Calculated properties

According to r2SCAN, the (1-10) surface of Ti7Mo(CO3)16 (P-1) has a surface energy of 0.69 J/m^2.

At the HSE06 level, NiNa2F4 (Pbam) (remark: the magnetic order is undecided) shows a largest atom-resolved magnetic moment of 1.75 μ_B, a μ_0M of 0.00 T and a FM stabilisation energy against the most favourable competing order of 0.0 meV per magnetic atom.